Simulation summary

According to PBEsol (partly with r2SCAN force constants) + T-matrix and Boltzmann transport, an Au dopant on an Al site in alpha-Al2O3 (space group #167) (charge state +2, free-carrier scattering neglected, defect concentration 1 × 10²⁰ cm⁻³, directionally averaged) (remark: the same calculation in r2SCAN missed its lab check on dopants that give free carriers; the defect's scattering is probably a little low; may not be converged in the phonon mesh) has a reduction of the lattice thermal conductivity at 300 K of 36 % and an added thermal resistivity at 300 K of 15 m K/kW.
At the HSE06 (partly with r2SCAN force constants) + T-matrix and Boltzmann transport level, Ta on Si's site in diamond cubic Si (space group Fd-3m) (neutral, 1 unpaired electron, 1e20 defects/cm³) (remark: the same calculation in r2SCAN missed its lab check; leaves out scattering by the defect's spin or reorientation; rough, as its electronic state depends on the k-points) shows a reduction of the lattice thermal conductivity at 300 K of 70 % and an added thermal resistivity at 300 K of 13 m K/kW.
At the r2SCAN + T-matrix and Boltzmann transport level, a Cd dopant on a Zn site in ZnTe (neutral, defect concentration 1 × 10²⁰ cm⁻³) (remark: this method missed its lab check; a lower structure may have been missed; this charge state may not be the stable one) shows a reduction of the lattice thermal conductivity at 300 K of 19 % and an added thermal resistivity at 300 K of 13 m K/kW.
According to PBEsol (partly with r2SCAN force constants) + T-matrix and Boltzmann transport, an Al dopant on a Si site in zinc-blende GeSi (space group #216) (ordered model, q = -1, n_def = 1×10²⁰ cm⁻³, without phonon-carrier scattering) (remark: the same calculation in r2SCAN missed its lab check on dopants that give free carriers; the change in the bonds probably reaches beyond the atoms calculated; the real, disordered material conducts heat much less well) has a reduction of the lattice thermal conductivity at 300 K of 25 % and an added thermal resistivity at 300 K of 3.1 m K/kW.
At the HSE06 (partly with r2SCAN force constants) + T-matrix and Boltzmann transport level, a Li dopant on a Si site in 4H-SiC (1×10²⁰ cm⁻³ neutral defects on silicon k sites in 4H, 3 unpaired spins each, averaged over crystal directions) (remark: the same calculation in r2SCAN missed its lab check; leaves out scattering by the defect's spin or reorientation; the change in the bonds probably reaches beyond the atoms calculated; from a small supercell, whose images affect the defect strongly) shows a reduction of the lattice thermal conductivity at 300 K of 59 % and an added thermal resistivity at 300 K of 3.1 m K/kW.
According to PBEsol (partly with r2SCAN force constants) + T-matrix and Boltzmann transport, a W dopant on an Al site in AlN (charge state +3, free-carrier scattering neglected, defect concentration 1 × 10²⁰ cm⁻³, directionally averaged) (remark: the same calculation in r2SCAN missed its lab check on dopants that give free carriers; the defect's scattering is probably a little low) has a reduction of the lattice thermal conductivity at 300 K of 74 % and an added thermal resistivity at 300 K of 9.3 m K/kW.
At the PBEsol (partly with r2SCAN force constants) + T-matrix and Boltzmann transport level, Co on Ga's site in β-Ga2O3 (space group C2/m) (octahedral Ga site, neutral, 1e20 defects/cm³, averaged over directions) (remark: the same calculation in r2SCAN missed its lab check; probably a little high, from the phonon mesh) shows a reduction of the lattice thermal conductivity at 300 K of 4.2 % and an added thermal resistivity at 300 K of 2.6 m K/kW.
At the r2SCAN + T-matrix and Boltzmann transport level, a Sn dopant on an As site in InAs (charge state -1, free-carrier scattering neglected, defect concentration 1 × 10²⁰ cm⁻³) (remark: this method missed its lab check on dopants that give free carriers; the defect's scattering is probably a little low; the host's gap nearly or wholly closes in this functional) shows a reduction of the lattice thermal conductivity at 300 K of 30 % and an added thermal resistivity at 300 K of 18 m K/kW.
At the r2SCAN + T-matrix and Boltzmann transport level, Mn on C's site in C (space group Fd-3m) (charge +1, 2 unpaired electrons, no free-carrier scattering, 1e20 defects/cm³) (remark: this method missed its lab check on dopants that give free carriers; leaves out scattering by the defect's spin or reorientation) shows a reduction of the lattice thermal conductivity at 300 K of 75 % and an added thermal resistivity at 300 K of 1.3 m K/kW.
At the PBEsol (partly with r2SCAN force constants) + T-matrix and Boltzmann transport level, H on O's site in wurtzite BeO (space group P63mc) (charge -1, H relaxed off the site, like an interstitial beside a vacancy, no free-carrier scattering, 1e20 defects/cm³, averaged over directions) (remark: the same calculation in r2SCAN missed its lab check on dopants that give free carriers; the defect's scattering is probably a little low) shows a reduction of the lattice thermal conductivity at 300 K of 54 % and an added thermal resistivity at 300 K of 3.2 m K/kW.
According to r2SCAN + T-matrix and Boltzmann transport, a Sn dopant on an As site in zinc-blende BAs (charge state -1, free-carrier scattering neglected, defect concentration 1 × 10²⁰ cm⁻³) (remark: this method missed its lab check on dopants that give free carriers) has a reduction of the lattice thermal conductivity at 300 K of 87 % and an added thermal resistivity at 300 K of 4.5 m K/kW.
According to PBEsol (partly with r2SCAN force constants) + T-matrix and Boltzmann transport, a Li interstitial in cubic In2O3 (charge state +1, free-carrier scattering neglected, defect concentration 1 × 10²⁰ cm⁻³) (remark: the same calculation in r2SCAN missed its lab check on dopants that give free carriers; the defect's scattering is probably a little low) has a reduction of the lattice thermal conductivity at 300 K of 6.1 % and an added thermal resistivity at 300 K of 5.0 m K/kW.
At the HSE06 (partly with r2SCAN force constants) + T-matrix and Boltzmann transport level, a C dopant on an Al site in AlAs (charge state +1, free-carrier scattering neglected, defect concentration 1 × 10²⁰ cm⁻³) (remark: the same calculation in r2SCAN missed its lab check on dopants that give free carriers; the defect's scattering is probably a little low) shows a reduction of the lattice thermal conductivity at 300 K of 52 % and an added thermal resistivity at 300 K of 11 m K/kW.
At the HSE06 (partly with r2SCAN force constants) + T-matrix and Boltzmann transport level, interstitial O in zinc-blende GaAs (space group F-43m) (charge -2, no free-carrier scattering, 1e20 defects/cm³) (remark: the same calculation in r2SCAN missed its lab check on dopants that give free carriers; the defect's scattering is probably a little low) shows a reduction of the lattice thermal conductivity at 300 K of 48 % and an added thermal resistivity at 300 K of 20 m K/kW.
At the r2SCAN + T-matrix and Boltzmann transport level, an As dopant on a P site in GaP (neutral, defect concentration 1 × 10²⁰ cm⁻³) (remark: this method missed its lab check) shows a reduction of the lattice thermal conductivity at 300 K of 36 % and an added thermal resistivity at 300 K of 5.4 m K/kW.
According to HSE06 (partly with r2SCAN force constants) + T-matrix and Boltzmann transport, an Au dopant on a Mg site in MgO (charge state -1, free-carrier scattering neglected, defect concentration 1 × 10²⁰ cm⁻³) (remark: the same calculation in r2SCAN missed its lab check on dopants that give free carriers; the defect's scattering is probably a little low; may not be converged in the phonon mesh) has a reduction of the lattice thermal conductivity at 300 K of 32 % and an added thermal resistivity at 300 K of 8.4 m K/kW.
At the PBEsol (partly with r2SCAN force constants) + T-matrix and Boltzmann transport level, a Ti dopant on an In site in ZnInGaO4 (space group #160) (ordered cell, q = +1, no phonon-electron scattering, n_def = 1e20 cm⁻³, isotropic average) (remark: the same calculation in r2SCAN missed its lab check on dopants that give free carriers; the defect's scattering is probably a little low; the change in the bonds probably reaches beyond the atoms calculated; the real, disordered material conducts heat much less well; probably a little high, from the phonon mesh) shows a reduction of the lattice thermal conductivity at 300 K of 11 % and an added thermal resistivity at 300 K of 5.3 m K/kW.
According to HSE06 (partly with r2SCAN force constants) + T-matrix and Boltzmann transport, a H interstitial in c-BN (charge state q = 0, spin S = 1/2, defect density 1×10²⁰ cm⁻³) (remark: the same calculation in r2SCAN missed its lab check; leaves out scattering by the defect's spin or reorientation; from a small supercell, whose images affect the defect strongly) has a reduction of the lattice thermal conductivity at 300 K of 37 % and an added thermal resistivity at 300 K of 0.64 m K/kW.
At the PBEsol (partly with r2SCAN force constants) + T-matrix and Boltzmann transport level, P on Sb's site in zinc-blende GaSb (space group F-43m) (neutral, 1e20 defects/cm³) (remark: the same calculation in r2SCAN missed its lab check; the host's gap nearly or wholly closes in this functional) shows a reduction of the lattice thermal conductivity at 300 K of 28 % and an added thermal resistivity at 300 K of 13 m K/kW.
According to r2SCAN + T-matrix and Boltzmann transport, a Zr dopant on an Al site in zinc-blende AlP (space group #216) (charge state +1, free-carrier scattering neglected, defect concentration 1 × 10²⁰ cm⁻³) (remark: this method missed its lab check on dopants that give free carriers; the defect's scattering is probably a little low) has a reduction of the lattice thermal conductivity at 300 K of 59 % and an added thermal resistivity at 300 K of 14 m K/kW.
At the r2SCAN + T-matrix and Boltzmann transport level, a Ba dopant on a Ga site in GaN (charge state -1, free-carrier scattering neglected, defect concentration 1 × 10²⁰ cm⁻³, directionally averaged) (remark: this method missed its lab check on dopants that give free carriers; the defect's scattering is probably a little low) shows a reduction of the lattice thermal conductivity at 300 K of 67 % and an added thermal resistivity at 300 K of 8.3 m K/kW.
At the r2SCAN + T-matrix and Boltzmann transport level, an Y dopant on a Si site in β-Si3N4 (space group #176) (charge state -1, free-carrier scattering neglected, defect concentration 1 × 10²⁰ cm⁻³, directionally averaged) (remark: this method missed its lab check on dopants that give free carriers; the defect's scattering is probably a little low; this method makes the pure crystal's conductivity far too high; a defect's relative effect may be much too large) shows a reduction of the lattice thermal conductivity at 300 K of 73 %.
At the PBEsol (partly with r2SCAN force constants) + T-matrix and Boltzmann transport level, a C dopant on an In site in InP (uncharged, unpaired electrons: 1, C shifted off its ideal site, 1E20 defects per cm³) (remark: the same calculation in r2SCAN missed its lab check; leaves out scattering by the defect's spin or reorientation) shows a reduction of the lattice thermal conductivity at 300 K of 63 % and an added thermal resistivity at 300 K of 34 m K/kW.
At the HSE06 (partly with r2SCAN force constants) + T-matrix and Boltzmann transport level, V on Sn's site in rutile SnO2 (space group P42/mnm) (charge +1, no free-carrier scattering, 1e20 defects/cm³, averaged over directions) (remark: the same calculation in r2SCAN missed its lab check on dopants that give free carriers; the defect's scattering is probably a little low; the change in the bonds probably reaches beyond the atoms calculated; rough, as an atom is too loosely held to be harmonic) shows a reduction of the lattice thermal conductivity at 300 K of 23 % and an added thermal resistivity at 300 K of 6.4 m K/kW.
According to HSE06 (partly with r2SCAN force constants) + T-matrix and Boltzmann transport, a P dopant on a Sb site in AlSb (neutral, defect concentration 1 × 10²⁰ cm⁻³) (remark: the same calculation in r2SCAN missed its lab check) has a reduction of the lattice thermal conductivity at 300 K of 52 % and an added thermal resistivity at 300 K of 16 m K/kW.
At the PBEsol (partly with r2SCAN force constants) + T-matrix and Boltzmann transport level, an Al dopant on a B site in zinc-blende BP (space group #216) (neutral, defect concentration 1 × 10²⁰ cm⁻³) (remark: the same calculation in r2SCAN missed its lab check) shows a reduction of the lattice thermal conductivity at 300 K of 55 % and an added thermal resistivity at 300 K of 2.5 m K/kW.